[vdW-DF2] strontium ruthenium germanide SrRu2Ge2 (I4/mmm): atomic volume = 21.3 Å^3/atom
[MACE-MPA-0 (machine-learned potential)] ordered CaHf0.5Zr0.5O3 (C2/m): shear sound speed (polycrystalline) = 3.279 km s⁻¹, elastic Debye temperature θD = 464.7 K
[PET-MAD-S 1.6+D3(BJ) (machine-learned potential)] La2SeF2Cl2 (R-3m): shear modulus (VRH average) = 25.56 GPa, modulus of elasticity (Hill average) = 65.20 GPa, stiffness matrix element C11 = 127.3 GPa, stiffness matrix element C12 = 61.91 GPa, stiffness matrix element C13 = 21.07 GPa, stiffness matrix element C33 = 46.82 GPa
[SOGGA] yttrium scandium indium nitride YSc2InN4 (P4/mmm), ε_biax = +2% in the (001) plane (remark: doubtful: the gap is so narrow that the bands may be crossed or inverted): calculated lowest direct band-gap energy E_dir = 0.138 eV